Simulation summary

With a photodiode's simulation (drift-diffusion, with HSE06's gap and AMSET on r²SCAN's bands), we obtain for Rb3BiO4 in R3c a PD bandwidth of 0.25 GHz, a bandwidth-efficiency product of 0.24 GHz, a saturation photocurrent density of 1.71 A/cm² and a QE at 248 nm of 98 %.
Calculations on CaSmGa3O7 in Cmm2 with r²SCAN yield a ρ_calc of 5.26 g cm⁻³ and a decomposition energy (negative if stable) of 37 meV/atom.
Calculations on MgFe3Cr8O16 in P-4m2 with r²SCANh yield a ρ_calc of 4.94 g cm⁻³ and a decomposition energy (negative if stable) of 1 meV/atom.
With r²SCAN, we obtain for Ti5Rh6Cu in Immm a lowest principal value of ρe-ph at 300 K from r2SCAN with any correction for spin-orbit interaction of 44.90 μΩ·cm.
With r²SCAN, Reuss's bound at 300 K, we obtain for HfGeH in C2/m a r2SCAN Reuss-averaged bulk modulus at 300 K of 109.9 GPa.
With Boltzmann equation in r²SCAN+rVV10, we obtain for chalcopyrite ZnSiSb2 a wave-like tunneling fraction of the lattice thermal conductivity at 300 K from the Boltzmann transport equation with r2SCAN of 0.62 %, a lattice thermal conductivity anisotropy ratio κ_max/κ_min at 300 K (BTE, r2SCAN) of 1.06, a lowest principal lattice thermal conductivity at 300 K from the phonon Boltzmann equation with r2SCAN force constants of 20.55 W/m-K, a mean fractional phonon linewidth at T = 300 K from r²SCAN Boltzmann transport calculations of 0.56 % and an orientation-averaged phonon thermal conductivity at 300 K from r²SCAN Boltzmann transport calculations of 21.33 W/m-K.
Calculations on MgSb4Te7 in P-3m1 with phonons at Γ and the response to a field (r²SCAN+rVV10) yield an εs (AMSET input) of 102.9 and an effective polar-optical-phonon (POP) energy of 18 meV.
With HSE, we obtain for BiNb2O6F in Imma a computed min. direct gap of 3.58 eV.
Calculations on PbS2 in P-3m1 with HSE06+D3 yield a computed E_gap of 0.8 eV.
With HSE, we obtain for ZnInAlSe4 in I-4 a computed min. direct gap of 2.43 eV and a computed band gap including spin-orbit coupling of 2.29 eV.
With HSE, we obtain for Ba2LaTaO6 in C2/m a computed min. direct gap of 5.23 eV, a computed band gap including spin-orbit coupling of 5.09 eV, a ρ_calc of 7.12 g cm⁻³ and a decomposition energy (negative if stable) of -14 meV/atom.
With a learned potential, quasi-harmonic to first order, on a structure that the potential relaxed and DFT didn't, we obtain for CaAl2Si6O16 in P1 a mean linear thermal expansivity at 300 K calculated with a machine-learned force field (MLFF) of 0.47 ×10⁻⁶ K⁻¹, a mean αL (ML potential, 300–1000 K) of 1.8 ×10⁻⁶ K⁻¹, an average Grüneisen parameter at 300 K from a machine-learning potential of 0.050 and a thermal pressure coefficient at 300 K from a machine-learning potential of 0.09 MPa/K.
With r²SCAN+rVV10, we obtain for NiPd2Te2 in Ibam a formation energy from the elements of -0.3 eV atom⁻¹.
Calculations on MgCdTe2 in P-4m2 with TASK yield a computed E_gap of 2.9 eV.
Calculations on the (31-1) surface of Lu3Se2S2 in C2/m with r²SCAN+rVV10 yield a surface energy of 0.7 J/m².
Calculations on MgZnS2 in P-4m2 (donors: 5, acceptors: 5, bias: 0.3, share: 32) with HSE06's form (at 32% exact exchange) with spin-orbit coupling, on the junction's k-mesh yield a computed band gap of the junction material with spin-orbit coupling of 4.12 eV.
Calculations on Sc2O2Se in P63/mmc with HSE yield a computed E_gap of 2.2 eV.
Calculations on YAlS3 in Ama2 with r²SCAN yield a ρ_calc of 2.66 g cm⁻³, a decomposition energy (negative if stable) of 38 meV/atom and an E_coh of 5.12 eV atom⁻¹.
Calculations on ordered ZnSe0.5S0.5 in P-4m2 with r²SCAN, at 300 K with vibrations yield a r2SCAN volume at 300 K including vibrational effects of 21.29 Å³/atom.
Calculations on the (0001) surface of WC-type HfS with r²SCAN yield a surface energy of 1.8 J/m².
Calculations on Na4GeO4 in P-1 with r²SCAN yield an elastic shear modulus of 32 GPa and a Young's modulus E of 81 GPa.
Calculations on the (-111) surface of SrZnV(PO4)2 in P-1 with r²SCAN+U yield a surface energy of 0.6 J/m².
Calculations on the (010) surface of KBaBAs2O8 in Cc with r²SCAN yield a surface energy of 0.6 J/m².
With Meep, on r²SCAN, we obtain for Mn3Pt7 in C2/m a wire-grid polarizer extinction ratio at 193 nm of 15.7 dB and a wire-grid polarizer transmittance at 193 nm of 26 %.